| Crystal | Space group | Case | Method | Remark | Result |
|---|---|---|---|---|---|
| ordered Zr1.5Ti0.5NbN3 | #156 | - | r2SCAN | - | mean atomic volume 11 Å3/atom |
| YGa3N4 | #121 | in the InGa3N4 lattice | PBEsol | without LO-TO splitting | highest optical phonon frequency at Γ 665 cm^-1 |